AlSb [No. 194] by MACE-MPA-0 (machine-learned potential) → lowest optical phonon at the zone centre (negative if imaginary) 94.35 cm⁻¹
NbMo2C [Cmcm] by PET-MAD-S 1.6 (machine-learned potential) → lowest optical phonon at the zone centre (negative if imaginary) 125.9 cm⁻¹
ordered CdS0.75Te0.25 [No. 8], uniaxial [100] strain of -1.5% by r²SCAN → lowest optical phonon at the zone centre (negative if imaginary) 30.66 cm⁻¹
AgNi3Al4 [No. 65] by HSE → lowest optical phonon at the zone centre (negative if imaginary) 103.0 cm⁻¹
brookite TiO2 [Pbca] by GGA-PBEsol → lowest optical phonon at the zone centre (negative if imaginary) 121.9 cm⁻¹
AlZr3Ti2 [P4/mmm] by EAM (force field) → lowest optical phonon at the zone centre (negative if imaginary) 67.70 cm⁻¹
SrFeIrP2 [No. 119] by r²SCAN → lowest optical phonon at the zone centre (negative if imaginary) 94.71 cm⁻¹
Ta2AuZn [No. 123] by GGA-PBEsol → lowest optical phonon at the zone centre (negative if imaginary) 92.14 cm⁻¹, resistivity from phonons at 300 K (along c) 27.02 μΩ cm, electron-phonon coupling constant λ 0.632
ZrWS2Te2 [No. 156] by r2SCAN+rVV10 → lowest optical phonon at the zone centre (negative if imaginary) 21.66 cm⁻¹
IrPSe [No. 31] by PET-OMat-S+D3(BJ) (machine-learned potential) → lowest optical phonon at the zone centre (negative if imaginary) 121.4 cm⁻¹, mean lattice thermal conductivity at 300 K 57.50 W/(m K), mean lattice thermal conductivity at 300 K with a single isotope of each element 60.01 W/(m K)
Co2ZnSn [No. 225], +0.8% biaxial strain parallel to (110) by PET-OMat-S (machine-learned potential) → lowest optical phonon at the zone centre (negative if imaginary) 162.7 cm⁻¹
La2NiP2 [No. 139] by r²SCAN → lowest optical phonon at the zone centre (negative if imaginary) 61.80 cm⁻¹